Calculated properties

With r²SCAN on HSE06 geometries, we obtain for Mg on Si's site next to interstitial H in 4H-SiC (space group P63mc) (4H polytype, charge +1, spin 1, on the quasi-cubic site of Si, about Cs symmetry) a total spin population on the C atoms of 1.86 electrons, a total spin population on the H atoms of 0.00 electrons, a total spin population on the Mg atoms of 0.08 electrons and a total spin population on the Si atoms of 0.05 electrons.

With PBEsol on HSE06 geometries, we obtain for C on Si's site next to interstitial Cu in α-quartz SiO2 (space group P3221) (charge +2, spin 1/2, about C1 symmetry) a total spin population on the C atoms of 0.00 electrons, a total spin population on the Cu atoms of 0.59 electrons, a total spin population on the O atoms of 0.41 electrons and a total spin population on the Si atoms of 0.00 electrons.

With r²SCAN on HSE06 geometries, we obtain for the C–N complex (C_Si–Nᵢ) in diamond cubic silicon (spin-1/2 center with charge 0 and roughly C1 symmetry) a total spin population on the C atoms of 0.03 electrons, a total spin population on the N atoms of 0.02 electrons and a total spin population on the Si atoms of 0.95 electrons.

With DD-PBE0 on HSE06 geometries, we obtain for the C interstitial (Cᵢ) in β-silicon nitride (space group P6₃/m) (spin-1/2 center with charge +1 and roughly C1 symmetry) a total spin population on the C atoms of 0.67 electrons, a total spin population on the N atoms of 0.21 electrons and a total spin population on the Si atoms of 0.12 electrons.

Calculations on Cl on C's site in C (space group Fd-3m) (charge -1, spin 1, about C2v symmetry) with PBEsol on HSE06 geometries yield a total spin population on the C atoms of 1.64 electrons and a total spin population on the Cl atoms of 0.36 electrons.

Calculations on the C–vacancy complex (C_O–Vac_O) in monoclinic hafnium oxide (net charge -1, electron spin 1/2, host O sites with 4 bonds to Hf averaging 2.20 Å and 3 averaging 2.08 Å, symmetry close to C1) with PBEsol on HSE06 geometries yield a total spin population on the C atoms of 0.06 electrons, a total spin population on the Hf atoms of 0.65 electrons and a total spin population on the O atoms of 0.29 electrons.